{"compound": "AuNCO", "space_group": "Pm, #6", "method": "DFT (LDA)", "remark": "doubtful: it relaxed to a cell whose proportions differ from the given one's by over 8%", "mean atomic volume [Å^3/atom]": 13.1}
{"compound": "intermetallic Zr5Rh4Co", "space_group": "P4/mmm, #123", "method": "DFT-PBEsol", "formation energy per atom [eV per atom]": -0.66}
{"compound": "intermetallic Nb5Mo3", "space_group": "P4/mmm, #123", "system": "-1.6% uniaxial strain along [001]", "method": "SOGGA", "mean atomic volume [Å^3/atom]": 16.3}
{"compound": "intermetallic Hf3Zr3GaBi2", "space_group": "P-62m, #189", "system": "+4.5% biaxial strain in the (11-20) plane", "method": "MACE-MPA-0 (machine-learned potential)", "strain-induced change in total energy [meV atom⁻¹]": 41.51, "mean in-plane normal stress in the tension-positive convention [GPa]": 6.246}
{"compound": "intermetallic Co4Cu5Ni", "space_group": "P2/m, #10", "method": "DFT-PBEsol", "formation energy per atom [eV per atom]": 0.16}
{"compound": "CrPd2Zn6", "space_group": "C2/m", "system": "on the lattice of CrPd2Au6", "method": "DFT-PBEsol", "net spin moment [μB per atom]": 0.44}
{"compound": "InGa2Al2P5", "space_group": "C222", "method": "BLYP", "remark": "doubtful: it includes the strain energy of another functional's geometry", "formation energy per atom [eV per atom]": -0.55}
{"compound": "intermetallic Co4Ni5In", "space_group": "P4/mmm, #123", "method": "DFT-r2SCAN", "net spin moment [μB per atom]": 1.08}
{"compound": "intermetallic HfAu4", "space_group": "I4/mmm, #139", "method": "PBEsol+SOC", "mean atomic volume [Å^3/atom]": 17.6}
{"compound": "intermetallic ScAg5", "space_group": "C2/m, #12", "system": "+2% biaxial strain in the (010) plane", "method": "HSEsol", "remark": "doubtful", "strain-induced change in total energy [meV atom⁻¹]": 2.177}
{"compound": "intermetallic Ir5RhCo10", "space_group": "C222, #21", "method": "optPBE-vdW", "remark": "doubtful", "net spin moment [μB per atom]": 0.77}
{"compound": "Ti6Ga2N", "space_group": "Fm-3m", "method": "DFT-HSE06", "mean atomic volume [Å^3/atom]": 14.7}
{"compound": "intermetallic TaPtCu2", "space_group": "Pmmn, #59", "method": "DFT-PBEsol", "DOS within ~0.2 eV of EF [states/eV per atom]": 0.441}
{"compound": "lithium thallium oxide LiTlO", "space_group": "C2/m, #12", "method": "RPA@r²SCAN", "energy per atom referenced to the Pmmn structure [meV atom⁻¹]": 59.27}
{"compound": "aluminum yttrium nitride Al9Y3N2", "space_group": "P-3m1, #164", "method": "DFT-HSE06", "bulk elastic modulus [GPa]": 86}
{"compound": "intermetallic Co6Cu2FeNi", "space_group": "Amm2, #38", "method": "EAM (force field)", "VRH shear modulus G [GPa]": 57.35, "E_VRH [GPa]": 153.4, "Voigt-Reuss-Hill Poisson ratio ν_VRH": 0.337, "polycrystalline longitudinal sound velocity [km/s]": 5.173, "aggregate shear-wave velocity VS [km/s]": 2.563, "elastic Debye temperature θD [K]": 381.4}